Q: What does DFT (PBEsol) give for the band of the O-C stretch of CH2 bonded to two Mo and O (one mode per cell) at the reacting site after the step OMe* → H2C=O* + H* (earlier: OMe is adsorbed alone) on clean Mo(110) (1.1 nm² supercell) (remark: such values missed their lab check in r2SCAN+rVV10; the product may have lower forms)?
A: The harmonic vibrational wavenumber ν̃ is 883 cm-1.

Task: estimate the LAK on r2SCAN geometries result for an O atom (bonded to 4 In; 3.85 Å from the defect) at interstitial H (charge +1; as a hydroxyl; nearest metals In at 2.4 Å, In at 2.7 Å, In at 2.8 Å, In at 2.9 Å and In at 3.7 Å) in amorphous In2O3 (remark: such values missed their lab check; a learned potential made the glass).
Answer: oxygen-17 quadrupolar coupling C_Q 3.02 MHz

Q: What does ωB97M-V/SMD//B3LYP-D4 give for the fourth transition state in the aqueous cleavage of the Si-O bond of Si(NH2)2(OH)-OSiH3 (a cluster model of silicon oxynitride) by H3PO4 with H3O⁺ (3 further explicit waters, etchant at 1 mol/L, its parts already together, associative path; at this point: H transfer)?
A: The WBI of the Si–O bond to the leaving group is 0.75, the partial charge on the central Si from IAO population analysis is 1.86 e and the IAO atomic charge on the departing O atom is -1.01 e.

Q: What does r2SCAN ΔSCF on r2SCAN+rVV10 geometries give for a Si atom (bonded to 3 C and Cl) of intact adsorbed SiMe3Cl on clean Ta(110) (adsorbate coverage of 0.81 per nm²) (remark: not checked against measurements; at best metastable, as a reacted form is lower)?
A: The initial-state part of the Si 2p3/2 shift (relative to Si bonded to 3 C and Cl in gaseous SiMe3Cl, after adding the adsorbate-free surface's work function) is 2.17 eV.

Task: estimate the r2SCAN with half a core hole result for an O atom (of a hydroxyl; neighbours Zn at 2.09 Å (which has 4 O), In at 2.19 Å (6 O), In at 2.34 Å (6 O); H at 0.986 Å; 0.99 Å from the defect) at interstitial H (charge +1; as a hydroxyl; nearest metals Zn at 2.4 Å, Zn at 2.4 Å, Zn at 2.6 Å, In at 2.6 Å and In at 2.9 Å) in amorphous In-Zn oxide (In:Zn = 1:3) (remark: such values missed their lab check; a learned potential made the glass).
Answer: oxygen K-edge absorption threshold shift ΔE relative to the same atom in the absence of the defect 1.94 eV and defect-induced shift of the same atom's O K-edge absorption centroid 1.59 eV

Task: estimate the LAK on r2SCAN geometries result for an O atom (bonded to 2 In and 1 Zn; 2.90 Å from the defect) at an O vacancy with one H 2.5 Å away (charge -1; as H on metal; the missing O was bonded to 2 In, 1 Ga and 1 Zn; the metals nearest to the vacant site are In at 1.8 Å, In at 1.9 Å, In at 2.7 Å, In at 3.3 Å and Ga at 3.6 Å) in amorphous phase of In-Ga-Zn-O with 5:1:3 cation stoichiometry (remark: such values missed their lab check; a learned potential made the glass; it may ionize in a larger cell; metals trap two of the electrons, and in HSE06 such forms are almost never as stable as charge +1).
Answer: oxygen-17 quadrupolar coupling C_Q 2.97 MHz

Task: estimate the dielectric-dependent range-separated hybrid r2SCAN result for Co on W's site beside O on Se's site in free-standing monolayer 2H-WSe2.
Answer: charge state with the lowest formation energy at midgap EF 0.00 e, upper limit of the stable charge-state range 1 e and stable charge state, min. -2 e

Q: What does PBEsol on r2SCAN geometries give for an extra K atom in amorphous Ni55W45 (relaxed from the largest voids, mean over sites) (remark: the same calculation in r2SCAN missed its lab check; a learned potential made the glass; other atoms move most in some hops; single hops understate the barrier to diffusion)?
A: The Em of the easiest single hop is 2.10 eV.

Q: What does transition-state theory on RPBE//r2SCAN+rVV10 give for the reaction O-AlMe(OiPr)* + NH2 → O-Al(OiPr)(CH2)* + NH3 (hydrogen abstraction by a radical; following O-H* + AlMe2(OiPr) → O-AlMe(OiPr)* + CH4; the grafted Al is bonded to one O and one OH of the surface) on α-cristobalite SiO2(101) slab with 4.9 single Si–OH groups per square nanometer of surface (1.63 nm² surface cell) (remark: not checked against measurements; a higher saddle may lie on the way; a lower path may exist; depends by tenths of an eV on whether the radical is hydrogen-bonded; depends on whether the radical takes a hydrogen bond)?
A: The log10 k for the surface reaction of the adsorbed reactant (k in s⁻¹, 300 °C) is 9.9 and the log10 k for the surface reaction of the adsorbed reactant (k in s⁻¹, 400 °C) is 10.5.

Q: What does B3LYP-D4/C-PCM with no outer waters give for the neutral complex [ZnBr2(H2O)2] in water (singlet tetrahedral complex)?
A: The bond length d(Zn-Br) is 2.383 Å and the length of the Zn–O(aqua) bond is 2.083 Å.

Q: What does dielectric-dependent r2SCAN hybrid on r2SCAN geometries give for Na interstitial at the C-core 30° Shockley partial dislocation in SiC (F-43m, no. 216) (Burgers vector 1/6⟨112⟩, line along ⟨110⟩, glide plane (111), core structure: glide set, with its core atoms paired along the line, one defect per 12.3 Å of line) (remark: the same calculation in r2SCAN missed its lab check in Si)?
A: The defect–dislocation interaction energy at defect charge q = +1, with attraction counted as positive is 4.50 eV.

Task: estimate the DD-PBE0 on HSE06 geometries result for Bi on La's site in hexagonal La2O3 (P-3m1) (charge +1, spin 1/2, about C3v symmetry, nucleus: La with 7 O at 2.35 to 2.74 Å, 3.58 Å from the atom with the most spin, mean of 3 alike) (remark: this charge is never the stable one).
Answer: Voronoi spin population of the atom -0.003 electrons